RbAlTh₂Ti₂O₁₀ in No. 14 was studied in GGA-PBEsol, where its net spin moment equals 0.0 μB per atom.
In₂SeS₂ in No. 166 was studied in r²SCAN, where its net spin moment equals 0.0 μB per atom.
Within r²SCAN, TiTaW₃Hg intermetallic in No. 129 is found to have a net spin moment of 0.0 μB per atom.
Within r²SCAN, TlSr₂InV₂O₁₀ in No. 2 is found to have a net spin moment of 0.0 μB per atom.
Mg₂NiO₃ (magnesium nickel oxide) in No. 12 was studied in r2SCAN+U, where its net spin moment equals 0.0 μB per atom.
Cs₃TlCl₄ (cesium thallium chloride) in No. 123 was studied in r2SCAN+rVV10, where its net spin moment equals 0.0 μB per atom.
ScHf₃TaC₅ (scandium hafnium tantalum carbide) in No. 166 was studied in r²SCAN, where its net spin moment equals 0.0 μB per atom.
CaCu₁₆Be₇Ge₈Te₃₂ in No. 81 was studied in HSEsol, where its net spin moment equals 0.0 μB per atom.
CaFeSnSb2(PO4)6 in R3 was studied in r2SCAN+U (remark: the magnetic order is undecided), where its net spin moment equals 0.1 μB per atom.
Within HSE06, AgCuZnSiTe₄ in No. 82 is found to have a net spin moment of 0.0 μB per atom.
Cu4Mg3TeO8 in R-3m was studied in HSE06, where its net spin moment equals 0.0 μB per atom.
Cs₂TeCl₂F₄ in No. 2 was studied in r²SCAN, where its net spin moment equals 0.0 μB per atom.
Within r2SCAN+rVV10, CdIn₂GeAs₄ in No. 121 is found to have a net spin moment of 0.0 μB per atom.
Within r²SCAN, Ti₂RuOs intermetallic in No. 225 is found to have a net spin moment of 0.0 μB per atom.
Rb₄Sr₂ZrNbO₇N in No. 1 was studied in r2SCAN+rVV10, where its net spin moment equals 0.0 μB per atom.
Within r²SCAN, Mg₃ZnO₄ (magnesium zinc oxide) in No. 8 is found to have a net spin moment of 0.0 μB per atom.